Calculated properties

[DFT-r2SCAN] ordered ZnSe₀.₂₅S₀.₇₅ (P-43m), interstitial palladium, ordered alloy: distance from the Pd atom to its nearest neighbour, Zn (charge +1) = 2.58 Å, distance from the Pd atom to its nearest neighbour, S (charge 0) = 2.47 Å